Within PBEsol on HSE06 geometries, the N(i) defect in diamond cubic Si (charge 0, spin 1/2, about Cs symmetry, nucleus: Si with 4 Si at 2.36 to 2.45 Å, 5.66 Å from the atom with the most spin) is found to have an integrated spin magnetization in the atom's Voronoi volume of 0.053 electrons.